Simulation summary

[HSE06] Al-decorated O vacancy (2 adjacent Hf replaced with 2 Al) in the vicinity of the a-HfO2-on-a-In2O3 interface, 2.0 Å deep in a-HfO2, measured from interface 1 (remark: one site in one model; shallow levels aren't counted; the defect moves or rebonds away from this site; a nearby site is lower; a lower state of another sort isn't counted; includes a wider rearrangement of the stack): stable charge with the Fermi level at the VBM of amorphous In2O3 = 2 e, stable charge with the Fermi level at the CBM of amorphous In2O3 = 0.00 e